{"formula": "excess oxygen atom in a-MoN", "case": "one structural model, energetically preferred site, distances to Mo: 2.07, 2.07, 2.15, 2.22 Å", "xc": "r²SCAN", "remark": "a learned potential made the glass", "vibration frequency of the softest of the three oxygen modes in a static host [1/cm]": 389, "vibrational wavenumber of O in the frozen host (intermediate of three modes) [1/cm]": 489, "wavenumber of the highest of three localised oxygen modes in a rigid host [1/cm]": 513}
{"formula": "zinc blende Al0.75Sc0.25N with In on 8.33% of the cation sites", "case": "stress-free, one quasi-random Al32Sc12In4N48 cell", "xc": "r2SCAN+rVV10", "remark": "not checked against measurements", "energy relative to the wurtzite phase [meV per formula unit]": 91.4}
{"formula": "hafnon (HfSiO₄)", "case": "Hf vacancy defect paired with an O vacancy defect, charge -3, spin 1/2, about Cs symmetry, nucleus: O with 1 Si at 1.63 Å and 2 Hf at 2.19 to 2.28 Å, 1.63 Å from the atom with the most spin", "xc": "r2SCAN on HSE06 geometries", "remark": "in a test radical the isotropic part was over 25% off the all-electron value", "isotropic ¹⁷O hyperfine constant A_iso [MHz]": -82.2, "b(¹⁷O) in A∥ = a + 2b [MHz]": -15.1}
{"formula": "InGaZnO₄ quenched into the amorphous state at 3 K ps⁻¹", "case": "O atom (bonded to 1 Ga and 2 Zn; 3.74 Å from the defect) at interstitial H (charge +1; as a hydroxyl; nearest metals Ga at 2.5 Å, Zn at 2.7 Å, Zn at 2.7 Å, In at 2.8 Å and Zn at 2.8 Å)", "xc": "r²SCAN", "remark": "such values missed their lab check; a learned potential made the glass", "nuclear quadrupole coupling constant C_Q of ¹⁷O [MHz]": 3.75, "quadrupolar asymmetry": 0.31}